When the recoil ejection of Ir from the surface of bare Ir(100) (kick along the outward normal to the Ir atom, which has 8 Ir-Ir bonds to the surface and is outermost, 1.18 nm² cell at 0 K, one trajectory after a recoil of 9.032 eV) is calculated with r2SCAN molecular dynamics, the force pulling the Ir back (at 187.58 fs) is 0.85 eV/Å and the force pulling the Ir back (at 247.58 fs) is 0.28 eV/Å.